Simulation summary

HSE06-D3(BJ)//r2SCAN+rVV10 gives the etch step (*Si)GeBr3 + HCl(g) → *SiH + GeBr3Cl(g) (HCl breaking the last Ge-Si back bond) on Si(111) with a monolayer of H (one on each outermost Si atom) (1.15 nm² surface cell) (remark: not checked against measurements) an adsorption energy E_ads before reaction (negative = exothermic) of -0.27 eV, a ΔE_rxn with reactants and products at infinite separation of 0.53 eV, an energy of reaction from infinitely separated reactants to surface-bound products prior to desorption of 0.18 eV and an energy required to desorb the volatile reaction product of 0.35 eV. HSE06-D3(BJ)//r2SCAN+rVV10 with a CCSD(T) cluster correction gives the etch step (*O)Si(CH3)3 + HF(g) → *OH + SiF(CH3)3(g) (HF breaking the last Si-O back bond) on OH-terminated SiO2(101) (α-cristobalite, single silanols, 4.9 OH nm⁻²) (1.63 nm² surface cell) (remark: not checked against measurements) an adsorption energy E_ads before reaction (negative = exothermic) of -0.59 eV, a ΔE_rxn with reactants and products at infinite separation of 0.00 eV, an energy of reaction from infinitely separated reactants to surface-bound products prior to desorption of -0.59 eV and an energy required to desorb the volatile reaction product of 0.59 eV. RPBE//r2SCAN+rVV10 predicts that the etch step (*Ge)2(*SiH)GeH + H2O2(g) → (*Ge)(*SiH)GeH(OH) + *Ge(OH) (H2O2 breaking the Ge-Ge back bond) on Si0.5Ge0.5(100)-(2×1), with one H on each dimer atom (1.22 nm² surface cell) (remark: not checked against measurements; one random arrangement of the alloy) has an E_ads before reaction (negative = bound) of 0.11 eV and an energy change of reaction from isolated reactants to product, best site found of -2.17 eV. HSE06-D3(BJ)//r2SCAN+rVV10 predicts that the reaction SiH4(g) + H* → SiH3* + H2(g) (exchange with a surface group; the molecule's Si atom gives one of its own H atoms to the leaving group, and takes the surface's) at a surface Ge atom on H-covered Ge(001)-2×1 (2.56 nm² cell) (remark: not checked against measurements) has an E_ads before reaction (negative = bound) of -0.31 eV, an energy of the separated products relative to the separated reactants of -0.39 eV, an E_rxn with the gaseous product still adsorbed, relative to the separated reactants of -0.44 eV and an energy needed to release the adsorbed product into the gas phase of 0.05 eV.